DFT results

Compound, Space group, Functional, Surface energy per unit area [J m⁻²]
(102)-oriented AlMn₂CrNb₃Si₂ surface, Amm2, DFT (r2SCAN), 2.1